First-principles data

Calculations on thermal ALD of NiSi2 on Si-terminated NiSi2(111) from Ni(CH2CHCH2)Cp, then Si3H8 (doses: 10 Pa for 2 s then 100 Pa for 10 s, with 5 s purges) with a mean-field microkinetic model on r2SCAN+rVV10//rev-vdW-DF2 (worse than guessing on published processes) (remark: this model missed its lab check; growth from the precursor alone may be false; the model has no sink for the precursor's carbon, so any that stays limits growth; self-limited growth) yield a net growth per cycle (GPC) of Ni at 300 °C of 7.4 atoms/nm², a net growth per cycle (GPC) of Si at 300 °C of 15 atoms/nm², a net growth per cycle (GPC) of Ni at 400 °C of 7.8 atoms/nm² and a net growth per cycle (GPC) of Si at 400 °C of 16 atoms/nm².
Calculations on thermal ALD of Ni2Si on Ni-terminated δ-Ni2Si(100) (axes b < a < c) from Ni(dmap)2, then SiH3Cl (doses: 10 Pa for 2 s then 100 Pa for 10 s, with 5 s purges, dmap: 1-dimethylamino-2-propoxide) with a mean-field microkinetic model on optB88-vdW//rev-vdW-DF2 (worse than guessing on published processes) (remark: this model missed its lab check; growth from the precursor alone may be false; the model has no sink for the precursor's carbon, so any that stays limits growth; some by-products' volatility is assumed; saturation is unsure, as dense layers rebuild the surface; self-limited growth, off the film's composition, with solid C favoured) yield a net growth per cycle (GPC) of Ni at 400 °C of 2.5 atoms/nm² and a net growth per cycle (GPC) of Si at 400 °C of 4.9 atoms/nm².